Computed values

WCo5P3 [Amm2, #38] by r2SCAN with spin-orbit coupling in second variation => r2SCAN orbital moment on the atom with the largest magnetic moment 0.056 Bohr magnetons
Ba4CoTi3O11 [Cmm2, #35] by r2SCAN => maximum on-site magnetic moment 2.39 Bohr magnetons, magnetization 0.00 T, E(lowest non-FM order) − E(FM) -8 meV per magnetic atom